First-principles data

We ran PET-OMat-S (machine-learned potential) on ZnHgSTe (space group P3m1) and found that its E_f is -0.34 eV atom⁻¹. We ran WC on tetragonal LiNaCl₂ (space group P4/mmm) and found that its G_Hill is 17.75 GPa, its Young's modulus E in the Hill approximation is 44.25 GPa, its elastic constant C11 is 51.67 GPa, its elastic constant C12 is 21.56 GPa and its elastic constant C13 is 13.89 GPa. We ran DFT (r2SCAN) on monoclinic GaInCu₂O₄ (space group C2/m) (remark: doubtful) and found that its orientationally averaged effective hole mass (harmonic average) is 2.934 mₑ. We ran PET-MAD-S 1.6 (machine-learned potential) on rhombohedral zinc germanium nitride (ZnGeN₂) (space group R3m) and found that its bulk modulus K is 160 GPa. We ran optB88-vdW on orthorhombic SnSiGe₂ (space group Fmm2) ((001) plane strained biaxially by +2%) and found that its cell volume per atom is 28.4 A^3/atom. When rhombohedral magnesium silicon nitride (MgSiN₂) (space group R3m) ((0001) plane strained biaxially by +1.5%) is calculated with DFT (PBE), the strain energy per atom is 5.501 meV/atom and the direction-averaged in-plane stress σ_ip (positive for tension) is 5.300 GPa. We ran PBE+D3(BJ) on trigonal MoNbSe₃Te (space group P3m1) ((0001) plane strained biaxially by -1.6%) and found that its cell parameter a is 3.338 Å, its unit-cell edge length c is 13.04 Å, its density is 7.301 g/cc, its average distance from each atom to its closest neighbor is 2.587 Å, its shortest Te–neighbor distance in the first coordination shell is 2.780 Å and its largest Te–ligand distance in the first coordination shell is 2.780 Å. We ran DFT (r2SCAN) on orthorhombic AlScN₂ (space group Pna2₁) and found that its calculated E_g is 3.01 eV.